Calculated properties

Cd₂ZnS₃ [Imm2, No. 44], Er on the Cd site by HSE06 (remark: 4f levels left out) => transition level above valence band (+1/0) 2.34 eV, transition level below conduction band (+1/0) 0.03 eV
epsilon-InSe, In vacancy, 2h site at (1/3, 2/3, 0.42) by r2SCAN+rVV10 with HSE06 band edges (remark: further charges may be stable) => transition level above valence band (0/-1) 0.04 eV, transition level below conduction band (0/-1) 1.11 eV